Within r2SCAN+rVV10, monoclinic InMnAgTe3 (Cm, No. 8) (at a temperature of 300 K) is found to have a median free path (heat carriers) of 61 nm, a median speed (heat carriers) of 1.5 km/s and a median lifetime (heat carriers) of 32 ps.

Within HSE06, Ca3Al2P4 (Pnnm) is found to have an electronic permittivity of 7.34, a refractive index of 2.71, a birefringence of 0.079, a reflectance below the gap of 0.212 and an electronic polarisability of 32.5 Å³ per formula unit.

Within r2SCAN and r2SCAN+rVV10, monoclinic Ga2MgTe2Se2 (C2, No. 5) (remark: signs depend on the cell's orientation) is found to have an ions' part of the Pockels coefficient (r12) of 0.36 pm/V, an ions' part of the Pockels coefficient (r43) of -0.79 pm/V, an ions' part of the Pockels coefficient (r61) of -0.06 pm/V, an ions' part of the Pockels coefficient (r32) of 0.16 pm/V, an ions' part of the Pockels coefficient (r52) of 0.13 pm/V and an ions' part of the Pockels coefficient (r41) of 0.06 pm/V.

Within r2SCAN, Ba3Ru2IrO9 (R-3m) is found to have a nearest neighbours (Ru–O) of 1.99 Å, a nearest neighbours (Ir–O) of 2.03 Å and a nearest neighbours (Ba–O) of 2.88 Å.

orthorhombic Ca3Ru2O7 (bilayer calcium ruthenate) (Cmc2_1, No. 36) was studied in PBEsol+U, where its static dielectric constant equals 20.

Within r2SCAN+rVV10, orthorhombic CdSb2 (Pna2_1, No. 33) (remark: without LO-TO splitting) is found to have a highest zone-center phonon of 185 cm-1.

monoclinic BaVS3 (barium vanadium sulfide) (Cc, No. 9) was studied in r2SCAN and HSE06, where its strongest infrared line equals 306 cm-1, its strongest infrared line's intensity equals 408 km/mol, its total infrared intensity equals 1635 km/mol and its highest polar longitudinal frequency equals 498 cm-1.

Within r2SCAN, monoclinic MoSmO4Cl (C2/m, No. 12) (at a temperature of 300 K) is found to have a frequency below which heat is carried in 100 nm grains (50%) of 47 cm-1 and a frequency below which heat is carried in 100 nm grains (90%) of 209 cm-1.

Within r2SCAN, scheelite-type hafnium germanate is found to have a rms displacement along one axis at 0 K (Hf) of 0.026 Å, a rms displacement along one axis at 0 K (Ge) of 0.033 Å and a rms displacement along one axis at 0 K (O) of 0.051 Å.

Within r2SCAN, BaCaRu2O8 (R-3) (remark: without LO-TO splitting) is found to have a highest zone-center phonon of 852 cm-1.

Zr2FePdSb2 (I-42d) was studied in HSE06, where its electronic permittivity equals 17.0, its refractive index equals 4.13, its birefringence equals 0.022, its reflectance below the gap equals 0.372 and its electronic polarisability equals 24.2 Å³ per formula unit.

Holes in HoAuSn (F-43m) was studied in r2SCAN with spin–orbit coupling (remark: The undoped crystal's own electrons and holes change the coefficient by 10 μV/K or more up to 10²⁰ per cm³ at 300 K, up to 10²⁰ at 600 K and up to 10²⁰ at 900 K, and the second set's often at heavier doping and lower temperature too. Those values, of which some even have their sign reversed, hang on the overlap, and on giving electrons and holes the same relaxation time. r2SCAN can close a real gap. In the DFT code and without spin-orbit coupling, HSE06 gives these bands a gap of 0.21 eV), where its Seebeck coefficient at 300 K (doping 1e+18 per cm³) equals -37 μV/K, its Seebeck coefficient at 300 K (doping 1e+19 per cm³) equals -23 μV/K, its Seebeck coefficient at 300 K (doping 1e+20 per cm³) equals 64 μV/K and its Seebeck coefficient at 300 K (doping 1e+21 per cm³) equals 23 μV/K.

tetragonal ZnBeGe2As4 (I-4, No. 82) was studied in r2SCAN, where its refractive indices for light polarised (across c) equals 3.474 and its refractive indices for light polarised (along c) equals 3.507.

Mg6Sn2Ge (P-3m1) was studied in r2SCAN, where its static dielectric constant equals 22.

Within r2SCAN, monoclinic Sn4C2O12P2 (P2_1/c, No. 14) is found to have a static dielectric constant of 13.

orthorhombic In2Ca3As4 (Pnnm, No. 58) (at a temperature of 600 K) was studied in r2SCAN+rVV10, where its median free path (heat carriers) equals 11 nm, its median speed (heat carriers) equals 2.3 km/s and its median lifetime (heat carriers) equals 4.6 ps.